{"formula": "MgRh2S4", "sg": "Fd-3m, No. 227", "xc": "DFT-PBEsol", "electron effective mass [m_e]": 0.34}
{"formula": "LiTiRhPb", "sg": "F-43m, No. 216", "xc": "DFT-r2SCAN", "remark": "doubtful", "electron effective mass [m_e]": 7.43}
{"formula": "magnesium carbodiimide", "sg": "R-3m, No. 166", "case": "-1.5% (11-20) biaxial strain, out-of-plane dimension fixed", "xc": "mBJ", "remark": "doubtful", "electron effective mass [m_e]": 1.00}
{"formula": "C4H6O2", "sg": "P2_1/c, No. 14", "case": "pressure: 6 GPa", "xc": "rMS-RPBEl", "remark": "doubtful", "electron effective mass [m_e]": 5.97}
{"formula": "InAl2As3", "sg": "Imm2, No. 44", "case": "ε_[001] = -1%, uniaxial", "xc": "DFT (LDA)", "electron effective mass [m_e]": 0.08}
{"formula": "CsCrTe2", "sg": "R3m, No. 160", "xc": "DFT-r2SCAN", "electron effective mass [m_e]": 0.35}
{"formula": "C4H10N12O8", "sg": "C2/c, No. 15", "case": "pressure: 1.5 GPa", "xc": "rVV10", "electron effective mass [m_e]": 7.56}
{"formula": "Sr2BiSbO2Te3", "sg": "Cm, No. 8", "xc": "DFT-PBEsol", "remark": "doubtful", "electron effective mass [m_e]": 0.32}
{"formula": "tetragonal trizinc diphosphide", "case": "under biaxial strain of -1% in the (001) plane", "xc": "DFT-PBEsol", "remark": "doubtful: the gap is so narrow that the bands may be inverted", "electron effective mass [m_e]": 0.16}
{"formula": "CsMg2Cd2As3", "sg": "Pmmm", "xc": "rSCAN", "electron effective mass [m_e]": 0.13}
{"formula": "BaCu2O2", "sg": "I4_1/amd, No. 141", "case": "with the lattice vectors of SrCu2O2", "xc": "r²SCAN+D4", "electron effective mass [m_e]": 0.34}
{"formula": "MgZnSe2", "sg": "R3m, No. 160", "case": "+2.4% (10-10) biaxial strain, out-of-plane dimension fixed", "xc": "DFT (LDA)", "electron effective mass [m_e]": 0.12}
{"formula": "C7H4F2Se", "sg": "P2_1/m, No. 11", "xc": "rVV10", "remark": "doubtful", "electron effective mass [m_e]": 1.51}
{"formula": "C2N2S", "sg": "Pbca, No. 61", "case": "under biaxial strain of +1% in the (100) plane", "xc": "rVV10", "electron effective mass [m_e]": 1.71}
{"formula": "Ca3Hf2S7", "sg": "I4/mmm", "xc": "SCAN+rVV10", "electron effective mass [m_e]": 0.27}
{"formula": "C2I4O2Pt2", "sg": "C2/c, No. 15", "case": "+1.6% (010) biaxial strain, out-of-plane dimension fixed", "xc": "rev-vdW-DF2", "remark": "doubtful", "electron effective mass [m_e]": 2.68}
{"formula": "Sr5N2Se2", "sg": "C2/m, No. 12", "case": "pressure: 2 GPa", "xc": "DFT-HSE06", "electron effective mass [m_e]": 0.28}
{"formula": "hexagonal tungstic oxide", "sg": "P6/mmm, No. 191", "case": "+2% (11-20) biaxial strain, out-of-plane dimension fixed", "expt.": "unstrained WO3 (P21/c): electron mass 0.9 m_e (298 K, approximate value)", "xc": "DFT-PBEsol", "electron effective mass [m_e]": 0.25}
{"formula": "AlGaN2", "sg": "P3m1, No. 156", "case": "ε_[0001] = -1.2%, uniaxial", "xc": "DFT-PBEsol", "electron effective mass [m_e]": 0.24}
{"formula": "C4H10Se", "sg": "P1, No. 1", "case": "under biaxial strain of +0.5% in the (010) plane", "xc": "DFT-r2SCAN", "remark": "doubtful", "electron effective mass [m_e]": 1.08}
{"formula": "C9H5N", "sg": "P-1, No. 2", "xc": "rVV10", "remark": "doubtful", "electron effective mass [m_e]": 2.03}
{"formula": "KYHfTiO6", "sg": "F-43m", "case": "at 2 GPa", "xc": "DFT-PBEsol", "electron effective mass [m_e]": 0.49}
{"formula": "Hf3ZrO8", "sg": "Cc, No. 9", "xc": "TASK", "electron effective mass [m_e]": 1.04}
{"formula": "BaLa2SnO6", "sg": "R-3, No. 148", "xc": "WC", "electron effective mass [m_e]": 0.48}
{"formula": "Na2YBiTe4", "sg": "P2/m, No. 10", "xc": "DFT (LDA)", "remark": "doubtful", "electron effective mass [m_e]": 0.18}
{"formula": "C2N2O6S2", "sg": "C2/c, No. 15", "case": "pressure: 6 GPa", "xc": "HISS", "electron effective mass [m_e]": 2.65}
{"formula": "fluorite calcium difluoride", "case": "ε_[111] = -1%, uniaxial", "xc": "WC", "electron effective mass [m_e]": 0.55}
{"formula": "C2H6O6", "sg": "P2_1/c, No. 14", "xc": "DFT (LDA)", "electron effective mass [m_e]": 3.69}
{"formula": "ZrPt2Se6", "sg": "C2/m, No. 12", "case": "under biaxial strain of -1.2% in the (001) plane", "xc": "r²SCAN+D3(BJ)", "remark": "doubtful", "electron effective mass [m_e]": 0.57}
{"formula": "Ca4MgTe4S", "sg": "Immm", "xc": "DFT-PBEsol", "remark": "doubtful", "electron effective mass [m_e]": 0.38}
{"formula": "ScAg2GaS4", "sg": "P1", "xc": "DFT-PBEsol", "electron effective mass [m_e]": 0.33}
{"formula": "Pb2HfTiO6", "sg": "P4/mmm, No. 123", "xc": "TASK", "remark": "doubtful", "electron effective mass [m_e]": 0.85}